r2SCAN+rVV10 run on hydroxylated anatase TiO2(001) surface with a terminal OH density of 4.7 nm⁻², reaction O-Ti(NEtMe)3* + H2O → O-Ti(NEtMe)2(OH)* + HNEtMe (co-reactant's ligand exchange; following O-H* + Ti(NEtMe)4 → O-Ti(NEtMe)3* + HNEtMe; the grafted Ti is bonded to one O of the surface), surface cell area 1.28 nm² (remark: the starting surface has a lower form) finished: product-state bond length of the newly formed Ti–O bond = 1.86 Å, product-state bond length of the newly formed H–O bond = 0.99 Å
r2SCAN+rVV10 run on hydroxylated α-cristobalite SiO2(101) (single silanols, 4.9 OH/nm²), reaction Mg-O-H* + Ti(OMe)4 → Mg-O-Ti(OMe)3* + MeOH (next cycle's ligand exchange; following O-H* + MgCp2 → O-Mg(C5H5)* + CpH and then O-Mg(C5H5)* + H2O → O-Mg(OH)* + CpH; the grafted Mg is bonded to two O and one OH of the surface), 1.63 nm² surface cell (remark: the starting surface has a lower form) finished: product bond length r(Ti–O) for the newly formed bond = 1.72 Å